Computed values

PdC2 in Pa-3 by SevenNet-l3i5 (machine-learned potential) => average volume per atom 10.7 A^3/atom
Zr2Al in I4/mcm by TM => average volume per atom 20.7 A^3/atom
NaLiH4O2BrI in Pm, at 4 GPa by SCAN+rVV10 => average volume per atom 13.3 A^3/atom
ordered Zr0.5Ti0.5Te2 in C2/m by DFT-LDA => average volume per atom 27.1 A^3/atom
CGeSi6 in Cm by hybrid DFT (HSE06) => average volume per atom 17.5 A^3/atom
MgLa2 in Cmcm, +1% biaxial strain in the (001) plane by DFT (PBEsol) => average volume per atom 32.0 A^3/atom
Mg6SO3Se2 in P1 by DFT (PBEsol) => average volume per atom 17.2 A^3/atom
Hf2NbSe2Te4 in P3m1 by rVV10 => average volume per atom 28.2 A^3/atom
Cs2ThBr5I in I4mm, +1.6% uniaxial strain along [100] by PET-MAD-S 1.6 (machine-learned potential) => average volume per atom 41.6 A^3/atom
InSnSb in P3m1, -1.5% uniaxial strain along [0001] by hybrid DFT (HSE06) => average volume per atom 29.3 A^3/atom
Sc4Mo2AsTe in Cmmm by HISS => average volume per atom 21.2 A^3/atom
Si4CGe3 in P3m1 by HISS => average volume per atom 18.2 A^3/atom
Mg2Zn3Te5 in I-4m2 by WC => average volume per atom 30.1 A^3/atom
NaAlVO4 in I-4 by DFT (r2SCAN) => average volume per atom 14.4 A^3/atom
Sn2GeSe3 in P3m1, -1.6% biaxial strain in the (11-20) plane by DFT (PBEsol) => average volume per atom 24.2 A^3/atom
Ti3Al3Si2C4 in P-3m1 by r²SCAN+SOC => average volume per atom 11.9 A^3/atom